Calculated properties

Calculations on MgCrF7 (Imma, no. 74) with r²SCAN+U (remark: the crystal is unstable) yield a decomposition energy per F2 released of 0.38 eV per molecule.
With DFT (r2SCAN), we obtain for Al3Sn2F17 (P-1, no. 2) (remark: the crystal is unstable) a decomposition energy per F2 released of 4.41 eV per molecule.
With r²SCAN+U, we obtain for MnF4 (Cmce) (remark: the crystal is unstable) a decomposition energy per F2 released of 1.57 eV per molecule.
With r²SCAN+U, we obtain for MnAlF7 (C2221) (remark: the crystal is unstable) a decomposition energy per F2 released of 1.42 eV per molecule.
With r²SCAN+U, we obtain for BeMnF6 (Imm2, no. 44) (remark: the crystal is unstable) a decomposition energy per F2 released of 1.90 eV per molecule.
With DFT (r2SCAN), we obtain for YPdF7 (P21) a decomposition energy per F2 released of 2.49 eV per molecule and a first-step weight loss due to F2 release of 5.8 %.